Calculated properties

When F-43m InP containing 6.1×10²⁰ cm⁻³ of Ca_In defects (3.12% of In sites) (ordered doping with neutral centers, lattice parameters constrained to undoped r2SCAN+rVV10 values, excluding spin-orbit coupling) is calculated with LAK on r2SCAN geometries (remark: the same calculation in HSE06 missed its lab check), the calculated shift in bandgap energy from the undoped to the doped crystal (host-like band edges) is 0.048 eV.

When ZnO (P63mc) with Bi on 1.39% of the Zn sites (5.9×10²⁰ cm⁻³) (periodic array of neutral dopants, at the undoped r2SCAN lattice, no spin-orbit coupling) is calculated with TASK on r2SCAN geometries (remark: the same calculation in HSE06 missed its lab check), the calculated shift in bandgap energy from the undoped to the doped crystal (host-like band edges) is 0.125 eV.

We ran HSE06 on r2SCAN geometries on heavily tin-doped AlP (F-43m, 1.5×10²¹ dopant atoms/cm³ on 6.25% of the aluminum sites) (periodically repeated neutral dopants, lattice constants fixed at the undoped r2SCAN values, no SOC) (remark: this method missed its lab check) and found that its calculated shift in bandgap energy from the undoped to the doped crystal (host-like band edges) is -0.070 eV.

When α-Ga2O3 (R-3c) doped with Hf on 3.12% of the Ga sites (1.3×10²¹ cm⁻³) (periodically repeated neutral dopants, lattice constants fixed at the undoped r2SCAN values, no SOC) is calculated with r²SCAN (remark: the same calculation in HSE06 missed its lab check), the calculated shift in bandgap energy from the undoped to the doped crystal (host-like band edges) is 0.109 eV.

We ran LAK on r2SCAN geometries on heavily beryllium-doped 3C-SiC (F-43m, doping concentration 1.5×10²¹ cm⁻³, 3.12% Si-site substitution) (ordered neutral dopants, r2SCAN lattice parameters of the pristine host, site symmetry 3m, spin-orbit coupling neglected) (remark: the same calculation in HSE06 missed its lab check; another form is close in energy, and other methods may prefer it) and found that its calculated shift in bandgap energy from the undoped to the doped crystal (host-like band edges) is 0.033 eV.

We ran TASK on r2SCAN geometries on InGaZnO4 (R3m) with La on 11.1% of the In sites (1.4×10²¹ cm⁻³) (crystal with Ga and Zn in separate layers, periodic array of neutral dopants, at the undoped r2SCAN lattice, no spin-orbit coupling) (remark: the same calculation in HSE06 missed its lab check) and found that its calculated shift in bandgap energy from the undoped to the doped crystal (host-like band edges) is 0.153 eV.

When MgZnO2 (Pmc2₁) with 3.12% F substitution for O (1.3×10²¹ cm⁻³) (ordered alloy, periodic array of neutral dopants, site beside 2 Mg and 2 Zn, at the undoped r2SCAN lattice, site symmetry m, no spin-orbit coupling) is calculated with TASK on r2SCAN geometries (remark: the same calculation in HSE06 missed its lab check; another form is close in energy, and other methods may prefer it), the calculated shift in bandgap energy from the undoped to the doped crystal (host-like band edges) is -0.141 eV.

When heavily selenium-doped GaSb (F-43m, 1.1×10²¹ dopant atoms/cm³ on 6.25% of the antimony sites) (ordered doping with neutral centers, lattice parameters constrained to undoped r2SCAN+rVV10 values, excluding spin-orbit coupling) is calculated with LAK on r2SCAN geometries (remark: the same calculation in HSE06 missed its lab check), the calculated shift in bandgap energy from the undoped to the doped crystal (host-like band edges) is -0.243 eV.